## hexagonal lithium phosphide, substitutional Si impurity at the P site (Si_P), biaxial ε∥ = +2% on (0001), doping level 1/18
MACE-MPA-0 (machine-learned potential) results
energy of substitution: 2.3 eV